First-principles data

When a dangling bond of C3≡Si• type near the Al2O3/4H-SiC(0001) interface (0.8 Å into the 4H-SiC from interface 1, the Si face, (0001), of 4H-SiC against Al2O3, total charge 0, reaction: Si• + HCl → Si-Cl + H) is calculated with hybrid DFT (HSE06) (remark: one path at one site in one model; the start was held apart, and is no minimum; not checked against measurements), the E_IS relative to neutral DB + HCl(g) is 1.22 eV.

When nickel substituting for cobalt at the Σ5 (310)[001] symmetric tilt grain boundary in fluorite CoSi2 (solute on the Co site 1.2 Å away from the interface plane, boundary area of 0.89 nm² per solute atom) is calculated with DFT (r2SCAN) (remark: not checked against measurements), the solute binding energy relative to a substitutional site in bulk CoSi2, negative if bound is 0.11 eV.